At the PBEsol level, Cu<sub>3</sub>CrSe<sub>4</sub> (space group P-43m) shows a magnetic moment of 0.12 Bohr magnetons per atom.
At the LDA+U level, NiCuBa<sub>2</sub>O<sub>4</sub> (space group C2/m) (-3% biaxial strain in the (001) plane) shows a magnetic moment of 0.12 Bohr magnetons per atom.
At the optB86b-vdW level, OsLaRa<sub>2</sub>O<sub>6</sub> (space group Fm-3m) (remark: not the ground state) shows a magnetic moment of 0.29 Bohr magnetons per atom.
At the PBEsol level, manganese selenide (space group Pmc2<sub>1</sub>) (on the lattice of MnS) shows a magnetic moment of 0.01 Bohr magnetons per atom.
At the HSE06 level, InTiSc (space group Cmcm) shows a magnetic moment of 0.70 Bohr magnetons per atom.
At the r2SCAN level, Au<sub>5</sub>Mo (space group C2/m) shows a magnetic moment of 0.22 Bohr magnetons per atom.
At the optB86b-vdW level, RuCo<sub>3</sub>GeSi<sub>3</sub> (space group R3) shows a magnetic moment of 0.11 Bohr magnetons per atom.
At the WC level, CeTeH (space group P63/mmc) shows a magnetic moment of 0.33 Bohr magnetons per atom.